Calculations on Mn substituting for Ag in LiAgGa2Te4 (space group I-4) (1 in 4) with DFT (r2SCAN) yield a substitution energy of 0.33 eV.
With RPBE, we obtain for a tin-for-gallium substitution (Sn_Ga) in GaBP2 (space group P-4m2, #115) (1 in 8) (remark: doubtful: it includes the strain energy of another functional's geometry) a substitution energy of 2.02 eV.
Calculations on a gold-for-rhodium substitution (Au_Rh) in YRh2Si2 (space group I4/mmm, #139) (1 in 10) with DFT-PBEsol yield a substitution energy of 1.68 eV.
With SevenNet-0 (machine-learned potential), we obtain for an antimony-for-molybdenum substitution (Sb_Mo) in Mo3InSe3 (space group P63/m, #176) (1 in 12) a substitution energy of 1.21 eV.
Calculations on a sulfur-for-oxygen substitution (S_O) (site 4 of 4) in MgZn2O3 (space group Pmm2, #25) (1 in 24) with DFT (r2SCAN) yield a substitution energy of 2.65 eV.
Calculations on a tin-for-germanium substitution (Sn_Ge) in ordered Ge0.125Si0.875 (space group Pm, #6) (1 in 4) with DFT-PBE (remark: doubtful: it includes the strain energy of another functional's geometry) yield a substitution energy of 0.49 eV.
Calculations on Sb substituting for Ti in ZrTiO4 (space group C2/m) (1 in 6) with DFT-PBE (remark: doubtful: it includes the strain energy of another functional's geometry) yield a substitution energy of 7.50 eV.
Calculations on a gallium-for-germanium substitution (Ga_Ge) in ordered SrNiSi0.5Ge0.5 (space group Pmm2, #25) (1 in 4) with DFT (r2SCAN) yield a substitution energy of 0.47 eV.
With DFT (r2SCAN), we obtain for a phosphorus-for-sulfur substitution (P_S) (site 2 of 2) in Cd3SSe2 (space group R3, #146) (1 in 4) a substitution energy of 2.47 eV.
Calculations on a platinum-for-gold substitution (Pt_Au) in PdAu (space group R-3m, #166) (under +0.8% of biaxial strain in the (0001) plane ({111} on the underlying cubic axes), 1 in 16) with revPBE (remark: doubtful: it includes the strain energy of another functional's geometry) yield a substitution energy of 0.32 eV.
With DFT-PBEsol, we obtain for a sulfur-for-oxygen substitution (S_O) in Zr3O (space group P6322, #182) (1 in 6) a substitution energy of 3.04 eV.
With WC, we obtain for a gallium-for-germanium substitution (Ga_Ge) (site 2 of 2) in CGe2Si5 (space group R3m, #160) (1 in 8) (remark: doubtful: it includes the strain energy of another functional's geometry) a substitution energy of 0.32 eV.